DFT results

Formula & Case & Functional & Remark & Result \\
\hline
Si diffusing along the (20-21)[1-210] STGB of hcp Ru & - & r²SCAN & this method missed its lab check & activation energy for migration of the Si–vacancy pair on Ru sites along [1-210] 1.21 eV; activation energy for migration of the Si–vacancy pair on Ru sites along [10-1-4] 2.42 eV \\
amorphous oxide with a metal composition of In:Ga:Zn = 1:2:1 & O atom (bonded to 1 In and 2 Ga; 2.73 Å from the defect) at interstitial H (charge -1; as H on metal; nearest metals Zn at 1.6 Å, Ga at 1.8 Å, Ga at 2.6 Å, Ga at 3.2 Å and In at 3.2 Å) & HSE06 on r²SCAN geometries & such values missed their lab check; a learned potential made the glass; usually not the lowest form at this charge; includes a lasting rearrangement of the glass & C_Q(¹⁷O) 4.96 MHz \\
clean TiC(100) & ordered monolayer of the thiol C6H6S (R-SH → RS* + ½ H2, R = phenyl) & rev-vdW-DF2 & not checked against measurements; a small difference, which magnifies errors & reaction energy per additional molecule as coverage goes from 3.06 to 3.57 nm⁻² (negative if favourable) -0.9 eV; reaction energy per additional molecule as coverage goes from 3.57 to 4.29 nm⁻² (negative if favourable) -0.1 eV \\
amorphous oxide of In and Ga in the atomic ratio 1:1 & O atom (neighbours Ga at 1.90 Å (which has 4 O), In at 2.11 Å (5 O), In at 2.22 Å (6 O), Ga at 2.34 Å (6 O)), pristine, quenched model 6, 1 eV broadening, energies calibrated against the measured ZnO peak & r²SCAN with a full core hole & not checked against measurements; a learned potential made the glass & O K-edge absorption intensity at the top of peak 1 of 4 (as a cross section) 1.10 Mb; O K-edge XAS peak cross-section (peak 2 of 4) 0.77 Mb; O K-edge XANES peak cross-section (peak 3 of 4) 0.72 Mb; σ_abs at the 4th of 4 O K-edge maxima 0.40 Mb \\
additional rhodium atom in the amorphous MgAl2O4 matrix & net charge -1, Fermi energy at midgap, cell average over ground-state sites & DD-PBE0 on r²SCAN geometries & not checked against measurements; a learned potential made the glass & solution energy (atomic Rh reference) 0.22 eV \\
(100)-oriented silicon with 10.2 × 10¹⁴ chlorine atoms/cm² added to its bare p(2×2) asymmetric-dimer surface & one impact of a neutral 15 eV Ar atom, normal incidence (polar angle 0°), impact parameter 0.1 Å to the highest atom (Cl), 0.10 Å to Cl 1.0 Å above the top and 1.68 Å to Si at the top, slab temperature 0 K, depths below the host's topmost atom, negative above & r²SCAN molecular dynamics & one trajectory, not a mean & kinetic energy carried by the projectile 1.3 fs into the trajectory 15.01 eV; kinetic energy carried by the projectile 8.9 fs into the trajectory 14.90 eV; kinetic energy carried by the projectile 16.7 fs into the trajectory 13.74 eV; kinetic energy carried by the projectile 25.3 fs into the trajectory 7.22 eV; kinetic energy carried by the projectile 27.5 fs into the trajectory 4.92 eV; kinetic energy carried by the projectile 66.9 fs into the trajectory 0.02 eV \\
parallel bilayer of GaSe-type GaTe with its upper layer shifted 5/12 of the cell's long diagonal from AbbA AbbA stacking & sites lettered from the bottom, anions in capitals, AbbA BccB is at 1/3 & r²SCAN+rVV10 & not checked against measurements & relative energy with respect to AbbA BccB stacking 10.11 meV per unit cell; vertical distance between the nearest atomic planes of adjacent layers 3.628 angstrom; electrostatic potential difference (vacuum above minus vacuum below) -25.5 mV \\
BCl3 adsorbate on MgO(111) hydroxylated to 13.1 bridging OH per nm² & molecular adsorbate, areal density 1.09 nm⁻² & rev-vdW-DF2//r²SCAN+rVV10 & not checked against measurements; a bond of the surface opens & binding energy to the surface (negative if bound) -1.83 eV \\
Ni(PF3)4* ⟶ Ni(PF3)3* + PF3* on Al/Ni-terminated NiAl(110) with a C2H5 areal density of 4.9 per nm² & 1.64 nm² surface supercell & harmonic transition-state theory on r²SCAN+rVV10//rev-vdW-DF2 & the same calculation in rev-vdW-DF2 missed its lab check on clean surfaces' barriers; no saddle was found on the path; may be too fast, as any rise to the separated fragments isn't counted & log10 of the forward rate constant in s⁻¹ at 200 °C -2.5; log10 of the forward rate constant in s⁻¹ at 300 °C 0.7; log10 of the forward rate constant in s⁻¹ at 400 °C 3.0; log10 of the probability of reaction per impinging gas molecule at 300 °C, provided the layer does not block it -11.9 \\
amorphous oxide of Ga and Zn in the atomic ratio 1:2 & Ga atom (bonded to 5 O; 2.62 Å from the defect) at interstitial H (charge +1; as a hydroxyl; nearest metals Zn at 2.3 Å, Zn at 2.5 Å, Ga at 2.6 Å, Zn at 2.8 Å and Ga at 2.9 Å) & HSE06 on r²SCAN geometries & such values missed their lab check; a learned potential made the glass; includes a lasting rearrangement of the glass; the sign means little, as η is near 1 & nuclear quadrupole coupling constant C_Q of ⁷¹Ga 11.3 MHz \\
t-phase ZrO2 (space group P42/nmc) & film constrained in plane to the (101) net of the polar phase, biaxially strained by +1%, in its own energetically favored orientation & LDA & the same calculation in r2SCAN+rVV10 missed its lab check & energy above the polar Pca2_1 film 11.1 meV per formula unit \\
pristine Ag(111) & ordered monolayer of the alcohol C12H26O (R-OH → RO* + ½ H2, R = dodecyl), coverage 4.63 molecules nm⁻², 1 per surface cell & rev-vdW-DF2 & this kind of calculation missed its lab check; such changes were mostly too negative & work-function modification Δϕ due to the coating -0.87 eV \\